Computed values

Crystal  Space group  System  Method  Remark  Result
Al3NPAs  Imm2  uniaxial strain ∥ [010]: -0.5%  r²SCAN  -  energy relative to the unstrained cell 0.209 meV/atom; uniaxial stress, positive in tension -0.804 GPa
TaPtAl  F-43m  uniaxial strain ∥ [110]: -2.4%  mBEEF  -  energy relative to the unstrained cell 7.800 meV/atom; uniaxial stress, positive in tension -5.703 GPa
α-Sn  Fd-3m  -1% uniaxial strain along [110]  PET-MAD-S 1.6 (machine-learned potential)  -  energy relative to the unstrained cell 0.724 meV/atom; uniaxial stress, positive in tension -0.574 GPa
AgCu2PS4  Pmn2_1  uniaxial strain ∥ [010]: +2.4%  GGA-PBEsol  -  energy relative to the unstrained cell 2.496 meV/atom; uniaxial stress, positive in tension 1.870 GPa
Sr2PbO4-type Cd2SnO4  -  uniaxial strain ∥ [001]: +2.25%  GGA-PBEsol  -  energy relative to the unstrained cell 3.778 meV/atom; uniaxial stress, positive in tension 4.205 GPa
InSbF6  C2/m  [100]–[010] shear strain: +0.75%  SevenNet-l3i5+D3(BJ) (machine-learned potential)  doubtful: the cells may differ in a second way, such as a distortion that only some of them made, so their differences needn't come from the stated change  energy relative to the unstrained cell -1.491 meV/atom
Pb2SnSSe2  P-3m1  (10-10) plane strained biaxially by -1%  PET-MAD-S 1.6 (machine-learned potential)  -  energy relative to the unstrained cell 1.184 meV/atom; mean in-plane stress, positive in tension -0.715 GPa
monoclinic Ba2BiSbO6  -  uniaxial strain ∥ [100]: +2%  rVV10  -  energy relative to the unstrained cell 2.994 meV/atom; uniaxial stress, positive in tension 3.030 GPa
3R-WSe2  -  +1% biaxial strain in (0001), no Poisson relaxation  PET-OMAD-S+D3(BJ) (machine-learned potential)  -  energy relative to the unstrained cell 3.079 meV/atom; mean in-plane stress, positive in tension 2.599 GPa
NaCdPO4  I-4  (100) plane strained biaxially by -1.5%  MACE-MPA-0 (machine-learned potential)  -  energy relative to the unstrained cell 1.622 meV/atom; mean in-plane stress, positive in tension -1.090 GPa
gamma-InSe  -  uniaxial strain ∥ [1-100]: +3%  PBEsol+D3  -  energy relative to the unstrained cell 4.464 meV/atom; uniaxial stress, positive in tension 1.580 GPa
ferroelectric LiNbO3  R3c  +1.2% uniaxial strain along [0001]  optPBE-vdW  -  energy relative to the unstrained cell 0.807 meV/atom; uniaxial stress, positive in tension 2.242 GPa
ordered Sn0.25Si0.75  R3m  (0001) plane strained biaxially by +1.6%  GGA-PBEsol  -  energy relative to the unstrained cell 5.816 meV/atom; mean in-plane stress, positive in tension 2.527 GPa
LiVTe2  P63/mmc  +1% biaxial strain in the (0001) plane  PET-OMAD-S (machine-learned potential)  -  energy relative to the unstrained cell 1.481 meV/atom; mean in-plane stress, positive in tension 1.156 GPa
GaAlO2  R-3m  -2.4% uniaxial strain along [1-100]  PET-MAD-S 1.6 (machine-learned potential)  -  energy relative to the unstrained cell 6.395 meV/atom; uniaxial stress, positive in tension -8.547 GPa
antiperovskite Sr3PbO  Pm-3m  +2% biaxial strain in the (110) plane  PET-OMAD-S (machine-learned potential)  -  energy relative to the unstrained cell 6.808 meV/atom; mean in-plane stress, positive in tension 1.978 GPa
chalcopyrite AgInS2  -  [100]–[001] shear strain: +3%  CHGNet 0.3.0 (machine-learned potential)  -  energy relative to the unstrained cell 0.432 meV/atom; shear stress 0.173 GPa
Cd2Zn3S3Se2  Imm2  (010) plane strained biaxially by +2%  LDA  -  energy relative to the unstrained cell 6.623 meV/atom; mean in-plane stress, positive in tension 2.391 GPa
InAlSb2  P3m1  +3% biaxial strain in the (11-20) plane  PET-MAD-S 1.6 (machine-learned potential)  -  energy relative to the unstrained cell 15.63 meV/atom; mean in-plane stress, positive in tension 2.560 GPa
TiAs2S6  R3  (0001) plane strained biaxially by +1.5%  r2SCAN+D3(BJ)  -  energy relative to the unstrained cell 2.793 meV/atom; mean in-plane stress, positive in tension 1.236 GPa
MgZnSe2  R-3m  -3.6% biaxial strain in the (10-10) plane, other dimensions held  r²SCAN  -  energy relative to the unstrained cell 31.27 meV/atom; mean in-plane stress, positive in tension -7.699 GPa
AgSnSb  F-43m  +2.25% strain along [001], no Poisson relaxation  r2SCAN+rVV10  -  energy relative to the unstrained cell 3.711 meV/atom; uniaxial stress, positive in tension 1.971 GPa
SnPb4SeTe4  C2/m  uniaxial strain ∥ [001]: +1%  GFN1-xTB (tight binding)  -  energy relative to the unstrained cell 0.422 meV/atom; uniaxial stress, positive in tension 0.493 GPa
Sc3As2S  Immm  (100) plane strained biaxially by -3%  MS0  -  energy relative to the unstrained cell 25.25 meV/atom; mean in-plane stress, positive in tension -6.535 GPa